First-principles data

In experiments on NaF (Fm-3m), a = 4.62 Å (cubic) and the density is 2.79 g/cm³ (villiaumite, cubic). rock-salt NaF (Fm-3m) was studied in DFT (PBE), where its lattice constant a equals 4.696 Å, its density equals 2.693 g/cm³, its mean distance to the nearest neighbour equals 2.348 Å and its mean distance from Na to its 6 nearest neighbours equals 2.348 Å.

Within DFT (PBEsol), Hf₂CN (P4/mmm) is found to have a lattice constant a of 3.217 Å and a lattice constant c of 4.547 Å.

Within DFT (PBE), Hg₂ZnTe₃ (C2) is found to have a lattice constant a of 7.513 Å, a lattice constant c of 10.34 Å, a density of 7.476 g/cm³, a mean distance to the nearest neighbour of 2.710 Å and a mean distance from Zn to its 4 nearest neighbours of 2.719 Å.

InTe (R3m) was studied in r2SCAN+D3(BJ), where its lattice constant a equals 4.318 Å and its lattice constant c equals 26.71 Å.